Computed values

| crystal | system | functional | remark | result |
|---|---|---|---|---|
| B_Si + H near the SiO2/Si(001) interface | at a depth of 7.8 Å in the Si from interface 1 | HISS | one site in one model; one charge is only metastable; the same calculation in HSE06 missed its lab check | ε(0/-1) − E_VBM, Si 1.65 eV |
| single Si vacancy in the near-interface region of Si2N2O on (001)-oriented Si | d = 5.0 Å into Si from interface 2, 4 bonded Si neighbours | TASK | one site in one model; one charge is only metastable; a nearby site is lower; a lower state of another sort isn't counted; the carrier is trapped on other atoms nearby; the same calculation in HSE06 missed its lab check | ε(-1/-2) − E_VBM, Si 1.25 eV |
| interstitial hydrogen near the interface between HfSiO4 and Si(001) | 0.2 Å into the amorphous HfSiO4 from interface 1, the upper (001) face of Si against HfSiO4, bonded to 1 Hf + 1 Si at charge +1, bonded to 1 Si at charge -1 | TASK | one site in one model; includes a wider rearrangement of the stack; not converged with the cell's size; the same calculation in HSE06 missed its lab check | ε(+1/-1) − E_VBM, Si 0.94 eV |
| interstitial hydrogen near the interface between Al2O3 and Si(001) | 0.8 Å into amorphous Al2O3 from interface 2 (lower Si(001)/Al2O3 interface), bonded to 1 O at charge +1 and to 1 Si at charge -1 | HISS | one site in one model; its depth differs with its charge; the same calculation in HSE06 missed its lab check | ε(+1/-1) − E_VBM, Si 0.39 eV |